Formula	System	Theory	Remark	Highest zone-center phonon [cm-1]
SnO	nanosheet	MACE-MPA-0 (machine-learned potential)	without LO-TO splitting	409